| compound | case | method | remark | energy required to break up into separate 2- and 2-atom clusters on the surface [eV] |
|---|---|---|---|---|
| RuO₂(110)-supported Mo_4 cluster (bare support) | most stable structure located, not reacted with the substrate | DFT (PBEsol) | the same calculation in r2SCAN+rVV10 missed its lab check; a much lower form may have been missed; rests on an intact structure that is metastable against reacting with the surface; the slab's magnetism may be an artefact; the flat form isn't level | 2.61 |
| adsorbed iron cluster of 4 atoms on single-layer WSe₂ | most stable structure located, not reacted with the substrate | rev-vdW-DF2 | the same calculation in r2SCAN+rVV10 missed its lab check; rests on an intact structure that is metastable against reacting with the surface | 2.94 |
| Ir_4 on fully CH₃-terminated Si(111) (one CH₃ on each top Si atom) | most stable structure located, not reacted with the substrate | r2SCAN+rVV10 | this method missed its lab check; rests on an intact structure that is metastable against reacting with the surface | 4.72 |
| adsorbed tantalum cluster of 4 atoms on single-layer MoS₂ | most stable structure located, not reacted with the substrate | HSE06+D3(BJ)//r2SCAN+rVV10 | the same calculation in r2SCAN+rVV10 missed its lab check; a much lower form may have been missed; rests on an intact structure that is metastable against reacting with the surface | 6.40 |
| AlN(101̄0)-supported Ta_4 cluster (bare support) | most stable structure located, not reacted with the substrate | rev-vdW-DF2 | the same calculation in r2SCAN+rVV10 missed its lab check; rests on an intact structure that is metastable against reacting with the surface; the flat form isn't level | 3.17 |
| adsorbed tantalum cluster of 4 atoms on single-layer WS₂ | most stable structure located, not reacted with the substrate | DFT (PBEsol) | the same calculation in r2SCAN+rVV10 missed its lab check; a much lower form may have been missed; rests on an intact structure that is metastable against reacting with the surface | 6.57 |